{"formula": "diffusion of the pair of substitutional Al and a vacancy on Si sites along the (211) twin boundary in C11b MoSi2", "xc": "r2SCAN", "remark": "not checked against measurements", "segregation energy relative to the same defect in bulk MoSi2 (negative = favourable) [eV]": -1.48}